Computed values

When a neutral vacancy on the C sublattice (V_C) in rhombohedral RbTlC₂O₆ (R3̄) (supercell size: 30 atoms, reference: pure elements) is calculated with SevenNet-0 (machine-learned potential), the defect formation energy is 5.47 eV.

When a neutral vacancy on the Al sublattice (V_Al) (site 3 of 3) in tetragonal SrGa₂Al₆ (P4/mmm) (supercell size: 36 atoms, reference: pure elements) is calculated with DFT-LDA (remark: doubtful: it includes the strain energy of another functional's geometry), the defect formation energy is 0.86 eV.

We ran PET-OMAD-S (machine-learned potential) on a neutral vacancy on the Ga sublattice (V_Ga) (next to 1 N) in trigonal Ga₂AlN₂P (P3m1) (supercell size: 24 atoms, reference: pure elements) and found that its defect formation energy is 1.03 eV.

When a neutral vacancy on the In sublattice (V_In) (next to 1 Ag, 12 Cu and 3 In) in monoclinic AgCu₈In₃ (Cm) (supercell size: 36 atoms, reference: pure elements) is calculated with DFT (PBEsol), the defect formation energy is 1.21 eV.

We ran DFT (PBEsol) on a neutral vacancy on the N sublattice (V_N) (site 2 of 3) in tetragonal Hf₃CN₂ (P4/mmm) (supercell size: 48 atoms, reference: pure elements) (remark: doubtful) and found that its defect formation energy is 3.35 eV.

We ran HSE06 hybrid DFT on a neutral Ir interstitial in Y3IrPdAgIn3 (P3) (27-atom cell, from the pure elements) (remark: doubtful: it includes the strain energy of another functional's geometry) and found that its defect formation energy is 1.42 eV.

When a neutral Cu vacancy (next to 3 Au and 9 Cu) in AuCu5 (P-62m) (36-atom cell, Cu-rich) is calculated with r2SCAN meta-GGA (remark: doubtful), the defect formation energy is 0.75 eV.

We ran r2SCAN+SOC on a neutral Mo antisite on the vanadium site (Mo_V) in cubic V₆MoAl (Pm3̄) (supercell size: 32 atoms, reference: pure elements) and found that its defect formation energy is -0.12 eV.

When a neutral S vacancy in Nb4B2SnS (P-6m2) (32-atom cell, from the pure elements) is calculated with DFT (PBEsol), the defect formation energy is 3.87 eV.

When a neutral vacancy on the Ir sublattice (V_Ir) in tetragonal MgIr₄NiGa₂ (P4/mmm) (supercell size: 32 atoms, reference: pure elements) is calculated with OFR2 (remark: doubtful: it includes the strain energy of another functional's geometry), the defect formation energy is 0.93 eV.

When neutral F in an interstitial position (Fᵢ) in monoclinic Mg₃CdZn₂Se₆ (Cm) (supercell size: 36 atoms, reference: pure elements) is calculated with PBEsol+D3(BJ) (remark: doubtful: it includes the strain energy of another functional's geometry), the defect formation energy is -2.74 eV.

We ran MACE-MPA-0 (machine-learned potential) on neutral O in an interstitial position (Oᵢ) in tetragonal HfIrRh₂ (P4/mmm) (supercell size: 32 atoms, reference: pure elements) and found that its defect formation energy is -0.38 eV.

When a neutral Al antisite on the Cr site (Al_Cr) in tetragonal CrCuAl₂ (P4/mmm) (supercell size: 32 atoms, reference: pure elements) is calculated with r2SCAN meta-GGA, the defect formation energy is 0.95 eV.

When a neutral Nb self-interstitial (Nbᵢ) in cubic NbNiSn (F4̄3m) (supercell size: 24 atoms, reference: pure elements) is calculated with HSE06 hybrid DFT (remark: doubtful: it includes the strain energy of another functional's geometry), the defect formation energy is 1.51 eV.

When neutral Li in an interstitial position (Liᵢ) in monoclinic TaNbO₅ (Pm) (supercell size: 28 atoms, reference: pure elements) is calculated with revTPSS (remark: doubtful: it includes the strain energy of another functional's geometry), the defect formation energy is -1.73 eV.

When a neutral V-on-W antisite in V3W (P4/mmm) (32-atom cell, W-rich) is calculated with optB88-vdW (remark: doubtful: it includes the strain energy of another functional's geometry), the defect formation energy is 0.13 eV.

We ran SevenNet-0 (machine-learned potential) on a neutral Nb vacancy in SrTi2Nb2O6 (P4/mmm) (33-atom cell, from the pure elements) and found that its defect formation energy is 1.02 eV.

We ran PET-OMat-S (machine-learned potential) on a neutral vacancy on the Ga sublattice (V_Ga) (5-fold site) in tetragonal Sr₂AgGa₃Ge₄ (P4̄m2) (supercell size: 30 atoms, reference: pure elements) and found that its defect formation energy is 0.64 eV.

When a neutral Cu vacancy (next to 3 Ga and 6 La) in LaCuGa (P31m) (27-atom cell, from the pure elements) is calculated with HSE06 hybrid DFT (remark: doubtful: it includes the strain energy of another functional's geometry), the defect formation energy is 0.17 eV.

We ran r2SCAN meta-GGA on a neutral vacancy on the S sublattice (V_S) (site 2 of 3) in monoclinic NbW₂S₃Te₃ (Cm) (supercell size: 27 atoms, reference: pure elements) (remark: doubtful: it includes the strain energy of another functional's geometry) and found that its defect formation energy is 3.09 eV.

When a neutral vacancy on the Te sublattice (V_Te) (site 3 of 3) in monoclinic SnGe₄S₂Te₃ (Cm) (supercell size: 30 atoms, reference: pure elements) is calculated with r2SCAN meta-GGA, the defect formation energy is 1.92 eV.

We ran PET-OMat-S (machine-learned potential) on a neutral vacancy on the Pb sublattice (V_Pb) (site 2 of 4) in orthorhombic Pb₄Sn₂S₃Se₃ (Pmm2) (supercell size: 24 atoms, reference: pure elements) and found that its defect formation energy is 1.42 eV.

We ran vdW-DF-cx on a neutral O self-interstitial (Oᵢ) in Dion–Jacobson layered perovskite CsBiNb₂O₇ (supercell size: 44 atoms, reference: pure elements) (remark: doubtful: it includes the strain energy of another functional's geometry) and found that its defect formation energy is 0.21 eV.

When a neutral vacancy on the Al sublattice (V_Al) (next to 6 Al, 4 Pt and 4 Ru) in tetragonal RuRhPt₂Al₄ (P4mm) (supercell size: 32 atoms, reference: pure elements) is calculated with MACE-MPA-0 (machine-learned potential), the defect formation energy is 2.74 eV.

When a neutral vacancy on the vanadium sublattice (v_V) in tetragonal VWCr₂ (P4/mmm) (supercell size: 32 atoms, reference: pure elements) is calculated with r2SCAN meta-GGA, the defect formation energy is 4.86 eV.

When a neutral Ca self-interstitial (Caᵢ) in tetragonal CaLa₆Te₈ (I4/mmm) (supercell size: 30 atoms, reference: pure elements) is calculated with PET-OMat-S (machine-learned potential), the defect formation energy is -1.38 eV.

When a neutral Sc antisite on the Ga site (Sc_Ga) in hexagonal Sc₃PtGa₂Al₃ (P6̄2m) (supercell size: 27 atoms, reference: pure elements) is calculated with rMS-RPBEl (remark: doubtful: it includes the strain energy of another functional's geometry), the defect formation energy is 3.94 eV.

When neutral He in an interstitial position (Heᵢ) in cubic Zr₆AuGa (Pm3̄) (supercell size: 32 atoms, reference: pure elements) is calculated with PET-MAD-S 1.6 (machine-learned potential), the defect formation energy is 2.41 eV.

We ran HSE06 hybrid DFT on a neutral vacancy on the Pd sublattice (V_Pd) in orthorhombic Ca₂PtPdSn₄ (Amm2) (supercell size: 32 atoms, reference: pure elements) (remark: doubtful: it includes the strain energy of another functional's geometry) and found that its defect formation energy is 2.25 eV.

When a neutral vacancy on the Ti sublattice (V_Ti) (site 1 of 5) in tetragonal Ti₁₂PtIn₃ (P4/mmm) (supercell size: 32 atoms, reference: pure elements) is calculated with r2SCAN meta-GGA, the defect formation energy is 1.08 eV.

When a neutral vacancy on the In sublattice (V_In) (site 2 of 2) in orthorhombic In₂AlSb₃ (Pmmn) (supercell size: 24 atoms, reference: pure elements) is calculated with r2SCAN meta-GGA (remark: doubtful: it includes the strain energy of another functional's geometry), the defect formation energy is 0.54 eV.

We ran r2SCAN+SOC on a neutral vacancy on the Rh sublattice (V_Rh) (next to 8 Ir and 4 Rh) in orthorhombic Ir₅Rh₃ (Cmmm) (32-atom supercell, Ir-rich conditions) (remark: doubtful: it includes the strain energy of another functional's geometry) and found that its defect formation energy is 1.68 eV.